Computed values

Calculations on the mean line of the regular Sb atoms inside the GaSb in a stack of Al2O3 on gallium-terminated (001) GaSb with r²SCAN ΔSCF on HSE06 geometries (remark: one small model of the interface) yield a Sb 3d core-level shift vs. SbH3 gas (solid BE from the GaSb VBM, gas BE from the vacuum level) of -7.54 eV.

With PBEsol ΔSCF on HSE06 geometries, we obtain for an added Sb atom (bonded to 3 Si at 2.55 to 2.65 Å and 1 Hf at 3.34 Å; 0.3 Å into the Si from the interface) at a Si dangling bond (backed by three Si) with Sb in place of the Si (charge 0; 0.3 Å into the Si from the interface) in a stack of HfO2-on-silicon system with (001) substrate orientation (remark: atoms' shifts narrowly missed their lab check; one small model of the interface) a difference of the Sb 3d binding energy from that of gaseous SbH3 (the solid's counted from the valence band maximum of Si, and the gas's from the vacuum level) of -7.59 eV.